DFT results

According to vdW-DF-cx, InCdF$_{3}$ (Pm$\bar{3}$m, No. 221) has a bulk modulus of 77 GPa. According to HSE06, Mg3PCl3 (Pm) has a bulk modulus of 21 GPa. At the PBEsol level, KSiH$_{3}$ (P2$_{1}$/m, No. 11) shows a bulk modulus of 14 GPa. At the PET-OMat-S (machine-learned potential) level, In$_{4}$NP$_{2}$Sb (P3m1, No. 156) shows a bulk modulus of 54 GPa. According to PET-OMAD-S (machine-learned potential), BeHg$_{4}$Se$_{5}$ (I$\bar{4}$, No. 82) has a bulk modulus of 54 GPa. According to r2SCAN, BaCaTe$_{2}$ (R$\bar{3}$m, No. 166) has a bulk modulus of 35 GPa. According to PBEsol, Zr$_{4}$TeS$_{3}$ (Pmm2, No. 25) has a bulk modulus of 134 GPa. According to HSE06, Sc3CoIn2 (P4/mmm) has a bulk modulus of 79 GPa. At the PET-MAD-S 1.6+D3(BJ) (machine-learned potential) level, La$_{2}$WN$_{4}$ (Fddd, No. 70) shows a bulk modulus of 126 GPa. At the HSE06 level, Sc$_{3}$Ir$_{2}$In (P4/mmm, No. 123) shows a bulk modulus of 120 GPa. At the PBEsol level, MgPb$_{2}$SnSe$_{3}$S (Pm, No. 6) shows a bulk modulus of 51 GPa. At the MACE-MPA-0 (machine-learned potential) level, MnCoRhSn (Pmmm) shows a bulk modulus of 174 GPa.